Simulation summary

Calculations on Cd substituting for Sc in YSc2Al3N6 (space group P-3m1) (1 in 8) with r2SCAN meta-GGA yield a net spin magnetisation per cell of 0.922 μ_B and a maximum local spin moment of 0.115 μ_B.
Calculations on a neutral Zn vacancy (site 1 of 8) in Zn8SSe7 (space group P3m1) (48-atom cell) with r²SCAN+D3(BJ)-ATM (remark: doubtful: the moment doesn't fit the electron count, so bands are partly filled on this k-mesh) yield a net spin magnetisation per cell of 0.717 μ_B and a maximum local spin moment of 0.097 μ_B.